First-principles data

## Pt₂Ge₂TeSe in P2₁, uniaxially strained by +1% along [010]
HSE06 results
lattice parameter a: 6.138 Å
cell parameter along the b axis: 6.216 Å
c: 6.141 Å
theoretical density: 10.52 g/cm³
⟨dNN⟩: 2.516 Å
shortest center-to-vertex distance in the Te coordination polyhedron: 2.616 Å

## Y₂AsPO₆ in R3m
MACE-MPA-0+D3(BJ) (machine-learned potential) results
average volume per atom: 17 Å³ per atom

## TaLaO₄ in Pbca, under biaxial strain of -2.4% in the (001) plane
PBEsol results
theoretical minimum direct band gap: 2.683 eV

## Sc2Te2Se in Immm
PBEsol results
bulk elastic modulus: 44 GPa